Computed values

formula  symmetry  theory  remark  result
Ba$_8$ScHf$_3$Ta$_4$O$_{24}$  P3m1  r2SCAN  the magnetic order is undecided  maximum on-site magnetic moment 0.18 Bohr magnetons; saturation magnetization 0.02 T; energy of the lowest non-ferromagnetic order relative to the ferromagnetic state 0.0 meV per magnetic atom
Li$_4$Hg$_{16}$Cd$_{13}$Mn$_2$Se$_{32}$  Cmm2  r2SCAN+rVV10  -  maximum on-site magnetic moment 4.26 Bohr magnetons; saturation magnetization 0.00 T; magnitude of the spin polarisation P at the Fermi energy 0.00 %; energy of the lowest non-ferromagnetic order relative to the ferromagnetic state -5 meV per magnetic atom
ReCo2Ni2  C2/m  r2SCAN  -  maximum on-site magnetic moment 1.66 Bohr magnetons; saturation magnetization 0.00 T; magnitude of the spin polarisation P at the Fermi energy 0.00 %; energy of the lowest non-ferromagnetic order relative to the ferromagnetic state -62 meV per magnetic atom
V$_{10}$Re$_3$Fe$_3$Sb$_2$  Pmm2  r2SCAN  -  maximum on-site magnetic moment 2.57 Bohr magnetons; saturation magnetization 0.19 T; magnitude of the spin polarisation P at the Fermi energy 15 %
TaFe$_2$Co$_3$Sb$_3$  Imm2  r2SCAN  -  maximum on-site magnetic moment 3.27 Bohr magnetons; saturation magnetization 0.70 T; magnitude of the spin polarisation P at the Fermi energy 100 %; energy of the lowest non-ferromagnetic order relative to the ferromagnetic state 67 meV per magnetic atom
TiFe2Ni8Ga4Ge  P4/mmm  r2SCAN  -  maximum on-site magnetic moment 3.10 Bohr magnetons; saturation magnetization 0.00 T; magnitude of the spin polarisation P at the Fermi energy 0.00 %; energy of the lowest non-ferromagnetic order relative to the ferromagnetic state -49 meV per magnetic atom
ZnMn3Sc8O16  P-4m2  HSE06  -  maximum on-site magnetic moment 4.14 Bohr magnetons; saturation magnetization 0.00 T; energy of the lowest non-ferromagnetic order relative to the ferromagnetic state -5 meV per magnetic atom
Ba$_2$RhH$_2$  I4/mmm  r2SCAN+rVV10  the magnetic order is undecided  maximum on-site magnetic moment 0.04 Bohr magnetons; saturation magnetization 0.07 T; magnitude of the spin polarisation P at the Fermi energy 17 %
Ba$_2$IrO$_6$  Fm$\bar{3}$m  r2SCAN  -  maximum on-site magnetic moment 0.30 Bohr magnetons; saturation magnetization 0.07 T; magnitude of the spin polarisation P at the Fermi energy 62 %; energy of the lowest non-ferromagnetic order relative to the ferromagnetic state 7 meV per magnetic atom
Ce$_{16}$Cu$_2$Zr$_3$O$_{40}$  P$\bar{4}$  r2SCAN  -  maximum on-site magnetic moment 0.57 Bohr magnetons; saturation magnetization 0.00 T; energy of the lowest non-ferromagnetic order relative to the ferromagnetic state -9 meV per magnetic atom
FeRhB  Cmcm  r2SCAN  -  maximum on-site magnetic moment 2.38 Bohr magnetons; saturation magnetization 1.12 T; magnitude of the spin polarisation P at the Fermi energy 41 %; energy of the lowest non-ferromagnetic order relative to the ferromagnetic state 23.9 meV per magnetic atom
Lu$_2$N  P$\bar{6}$m2  r2SCAN  the magnetic order is undecided  maximum on-site magnetic moment 0.29 Bohr magnetons; saturation magnetization 0.09 T; magnitude of the spin polarisation P at the Fermi energy 12 %; energy of the lowest non-ferromagnetic order relative to the ferromagnetic state 0.0 meV per magnetic atom
CuZnNiTeO6  Ibca  r2SCAN  -  maximum on-site magnetic moment 1.64 Bohr magnetons; saturation magnetization 0.00 T; energy of the lowest non-ferromagnetic order relative to the ferromagnetic state -7 meV per magnetic atom
Sc3O  P6322  r2SCAN  -  maximum on-site magnetic moment 0.21 Bohr magnetons; saturation magnetization 0.00 T; magnitude of the spin polarisation P at the Fermi energy 0.00 %; energy of the lowest non-ferromagnetic order relative to the ferromagnetic state -5 meV per magnetic atom
Y$_2$CoRuGa$_2$  Pmc2$_1$  r2SCAN  -  maximum on-site magnetic moment 1.46 Bohr magnetons; saturation magnetization 0.00 T; magnitude of the spin polarisation P at the Fermi energy 0.00 %; energy of the lowest non-ferromagnetic order relative to the ferromagnetic state -36 meV per magnetic atom
ditungsten trioxide  R$\bar{3}$c  r2SCAN+U  -  maximum on-site magnetic moment 1.28 Bohr magnetons; saturation magnetization 0.00 T
W$_2$CoIn  Cmcm  r2SCAN  the magnetic order is undecided  maximum on-site magnetic moment 1.31 Bohr magnetons; saturation magnetization 0.00 T; magnitude of the spin polarisation P at the Fermi energy 0.00 %; energy of the lowest non-ferromagnetic order relative to the ferromagnetic state -1 meV per magnetic atom
Zr8B5AsN4  R-3m  r2SCAN  the magnetic order is undecided  maximum on-site magnetic moment 0.05 Bohr magnetons; saturation magnetization 0.01 T; magnitude of the spin polarisation P at the Fermi energy 3 %
Y$_2$Sc$_2$SnSiO  P4/nmm  r2SCAN  -  maximum on-site magnetic moment 0.23 Bohr magnetons; saturation magnetization 0.13 T; magnitude of the spin polarisation P at the Fermi energy 28 %; energy of the lowest non-ferromagnetic order relative to the ferromagnetic state 9 meV per magnetic atom
BaIr$_3$O$_6$  Cmcm  r2SCAN  the magnetic order is undecided  maximum on-site magnetic moment 0.16 Bohr magnetons; saturation magnetization 0.08 T; magnitude of the spin polarisation P at the Fermi energy 64 %; energy of the lowest non-ferromagnetic order relative to the ferromagnetic state 0.0 meV per magnetic atom
ZrVZn4  P63mc  r2SCAN  -  maximum on-site magnetic moment 2.48 Bohr magnetons; saturation magnetization 0.35 T; magnitude of the spin polarisation P at the Fermi energy 5 %; energy of the lowest non-ferromagnetic order relative to the ferromagnetic state 14 meV per magnetic atom
Y$_4$Rh$_3$Pd$_9$  Pm$\bar{3}$m  r2SCAN  -  maximum on-site magnetic moment 0.56 Bohr magnetons; saturation magnetization 0.00 T; magnitude of the spin polarisation P at the Fermi energy 0.00 %; energy of the lowest non-ferromagnetic order relative to the ferromagnetic state -5 meV per magnetic atom
BaMn$_{15}$S$_{16}$  Cm  r2SCAN  -  maximum on-site magnetic moment 4.18 Bohr magnetons; saturation magnetization 0.08 T; energy of the lowest non-ferromagnetic order relative to the ferromagnetic state -158 meV per magnetic atom
V2CN  P63/mmc  r2SCAN  the magnetic order is undecided  maximum on-site magnetic moment 0.63 Bohr magnetons; saturation magnetization 0.24 T; magnitude of the spin polarisation P at the Fermi energy 21 %; energy of the lowest non-ferromagnetic order relative to the ferromagnetic state 2 meV per magnetic atom
Fe11Cr(CO3)12  P-1  r2SCAN+U  -  maximum on-site magnetic moment 3.50 Bohr magnetons; saturation magnetization 0.00 T; energy of the lowest non-ferromagnetic order relative to the ferromagnetic state -8 meV per magnetic atom
SnTa$_2$SeS$_4$  P2$_1$/c  r2SCAN+rVV10  -  maximum on-site magnetic moment 0.28 Bohr magnetons; saturation magnetization 0.00 T; magnitude of the spin polarisation P at the Fermi energy 0.00 %; energy of the lowest non-ferromagnetic order relative to the ferromagnetic state -14 meV per magnetic atom
Fe$_{14}$Ru$_4$IrGa$_4$Te$_4$  P4/mmm  r2SCAN  -  maximum on-site magnetic moment 3.00 Bohr magnetons; saturation magnetization 1.19 T; magnitude of the spin polarisation P at the Fermi energy 36 %; energy of the lowest non-ferromagnetic order relative to the ferromagnetic state 21 meV per magnetic atom
ZrCoH$_2$  Cmcm  r2SCAN  -  maximum on-site magnetic moment 1.26 Bohr magnetons; saturation magnetization 0.00 T; magnitude of the spin polarisation P at the Fermi energy 0.00 %; energy of the lowest non-ferromagnetic order relative to the ferromagnetic state -36 meV per magnetic atom
Mg2CrV6O12  Cc  HSE06  -  maximum on-site magnetic moment 3.01 Bohr magnetons; saturation magnetization 0.00 T
Cu6PtO8  C2/m  r2SCAN  -  maximum on-site magnetic moment 0.59 Bohr magnetons; saturation magnetization 0.00 T; magnitude of the spin polarisation P at the Fermi energy 89 %; energy of the lowest non-ferromagnetic order relative to the ferromagnetic state -33 meV per magnetic atom
CsCu$_2$Sb  C2/m  r2SCAN+rVV10  the magnetic order is undecided  maximum on-site magnetic moment 0.03 Bohr magnetons; saturation magnetization 0.02 T; magnitude of the spin polarisation P at the Fermi energy 27 %
CsCoGeO$_4$  Pna2$_1$  r2SCAN+U  -  maximum on-site magnetic moment 2.86 Bohr magnetons; saturation magnetization 0.00 T; energy of the lowest non-ferromagnetic order relative to the ferromagnetic state -8 meV per magnetic atom